First-principles data

Formula; Space group; Case; Functional; Remark; Result
trigonal Te; #152; Se on a lattice site; DD-RSH-CAM; this method missed its lab check; only stable charge state q 0.00 e
CHCl₂ + Br⁺ + 2e⁻ channel in the electron ionization of gas-phase CHCl₂Br; -; -; r2SCAN-D4//ωB97X-D3(BJ); -; thermochemical threshold E_th(0 K) 14.16 eV
Ir; #225; shear displacement of 1/2[1-10] across the (111) slip plane; r2SCAN; -; Burgers vector magnitude of the slip 2.719 angstrom
the aqueous reaction H3PO4 + Si(OH)3(OSiH3) → Si(OH)3(OP(O)(OH)2) + SiH3(OH); -; undissociated molecules at 1 mol/L in pure water, no explicit solvent; ωB97M-V/C-PCM//B3LYP-D4; checked against only a few measurements; Δ_rG(25 °C) 11.0 kJ/mol
slab model of the tetragonal ZrO₂ (001) surface (P42/nmc, free-standing, 6 cation layers); -; indexed with a = 3.6 Å, b = 3.6 Å, c = 5.2 Å, coverage of 2 H₂O per 26 Å² on each surface; one-shot HSE06 on r2SCAN+rVV10 orbitals and geometries; not checked against measurements; bulk energy difference ΔE, parent phase minus monoclinic (P21/c) phase 96.6 meV per cation
amorphous SiO2 with 4.1 OH per nm²; -; "reaction O-[C2H6ClSi]* + HfCl4 → O-HfCl3* + [C2H6ClSi]Cl at a full inhibitor layer of dichlorodimethylsilane (bound by SiMe2Cl2 + H* → SiC2H6Cl* + HCl; 2.8 per nm²), less one molecule per cell,, 1.45 nm² cell, gas at 10 Pa"; transition-state theory on rev-vdW-DF2//r2SCAN+rVV10; "not checked against measurements; one patch of a glass that a learned potential made; the slab has a lower form; with estimated vibrations"; decadic logarithm of the rate coefficient in s⁻¹ for reaction out of the adsorbed state at 250 °C -6.8
gas-phase reaction Al(CH3CH(CH2)CH3)3 → AlH(CH3CH(CH2)CH3)2 + CH3C(CH2)CH3; -; -; rev-vdW-DF2//PBE0-D3(BJ); "the same calculation in ωB97M-V missed its lab check on main-group barriers; the saddle lies below the separated products"; ΔH‡_298 (single step) 82.2 kJ/mol
O vacancy near the amorphous HfO₂/amorphous InGaZnO₄ interface; -; 1.0 Å into the amorphous InGaZnO4 from interface 1, total charge +1, reaction: H in the O vacancy → the vacancy + H on a nearby anion; HSE06; "one path at one site in one model; may include a change elsewhere in the stack; not checked against measurements"; E_a,fwd 0.63 eV
antipolar orthorhombic (Pbca) ZrO2 with Y on 12.5% of the cation sites, Si on 6.25% of the cation sites and compensating vacancies on 3.12% of the O sites; -; stress-free, one quasi-random Zr26Y4Si2O62 cell; r2SCAN+rVV10; not checked against measurements; "smallest of the three pseudocubic lattice parameters 5.074 angstrom; intermediate pseudo-cubic cell parameter 5.123 angstrom; maximum pseudocubic lattice parameter 5.251 angstrom"
water-solvated [Cu(C₅H₇O₂)(OH)(H₂O)₂] complex; -; "square pyramidal, doublet, ligand bound by 2 carbonyl O; ligand, in any protonation state: acetylacetonate"; B3LYP-D4/C-PCM with no outer waters; -; "shortest bond length from Cu to the ligand's carbonyl O 1.945 Å; longest bond length from Cu to the ligand's carbonyl O 1.978 Å; bond distance between copper and the hydroxyl oxygen 1.907 angstrom; shortest Cu–O_w bond distance 2.095 angstrom; longest Cu–O(aqua) distance 2.424 angstrom"
4H-SiC(0001), with one OH on each top Si atom; -; "C atom (in C5H9N2, which has no bond to the surface; bonded to H, C and N; one of 2 alike) of reacted 1,3-dimethylimidazol-2-ylidene (turned into C5H9N2 (with H from the slab, with no bond to the surface)), coverage 1.02 per nm²"; HSE06 ΔSCF on r2SCAN+rVV10 geometries; "an idealized termination; other products may be lower"; "C 1s XPS peak position on a binding-energy scale zeroed at the adsorbate-free surface's vacuum level and calibrated with one measured line 292.57 eV; C 1s binding energy shift relative to the substrate peak 4.72 eV"
reaction (Cp)* → cyclo[CCHCHCHCH]* + H* on Si-terminated tetragonal MoSi2(112); -; -; harmonic transition-state theory on RPBE//rev-vdW-DF2; the surface itself rearranges; "log10(k_f/s⁻¹) at 200 °C 0.5; log10(k_f/s⁻¹) at 300 °C 2.9; log10(k_f/s⁻¹) at 400 °C 4.6"
gas-phase reaction VO(NMe2)3 → VO(NMe2)2 + NMe2; -; -; a collision-limit estimate on PBE0-D3(BJ); not checked against measurements; "log10 k_∞ (s⁻¹), upper bound, 200 °C -9.0; log10 k_∞ (s⁻¹), upper bound, 300 °C -3.9; log10 k_∞ (s⁻¹), upper bound, 400 °C -0.4"
Ge-doped 4H-SiC (P6₃mc, 1.3×10²¹ cm⁻³, 2.78% of C sites substituted); -; periodic array of neutral dopants, site beside 4 Si (quasi-cubic), at the undoped r2SCAN lattice, a competing form, moved to the site beside 4 Si (hexagonal), site symmetry 3m; r2SCAN; not checked against measurements; "energy above the ground-state defect configuration with 3m site symmetry 0.02 eV; mean bond distance between the germanium atom and its first neighbours 2.151 angstrom; length of the shortest bond to germanium 2.145 angstrom; longest Ge nearest-neighbor bond length 2.168 angstrom; shift of Ge away from its nominal lattice site 0.01 angstrom"
encounter complex in the gas-phase protolytic reaction of Al(CH₃)₂Cl with N₂H₄ yielding Al(NH₂NH)(CH₃)Cl and CH₄; -; spin-zero state; ωB97M-V//ωB97X-D3(BJ); not checked against measurements; ΔH(298 K) relative to separated reactants -121.5 kJ/mol
a-InGaZnO₄; -; "O atom (of a hydroxyl; neighbours Ga at 1.92 Å (which has 4 O), Zn at 2.16 Å (5 O); H at 0.975 Å; 0.97 Å from the defect) at interstitial H (charge +1; as a hydroxyl; nearest metals Ga at 2.3 Å, Zn at 2.4 Å, Zn at 2.6 Å, In at 2.8 Å and In at 2.8 Å)"; r2SCAN with a full core hole; "such values missed their lab check; a learned potential made the glass; includes a lasting rearrangement of the glass"; "ΔE_onset (O K-edge XAS, relative to the same atom without the defect) 1.83 eV; O K-edge NEXAFS centroid shift referenced to the same atom without the defect 1.14 eV"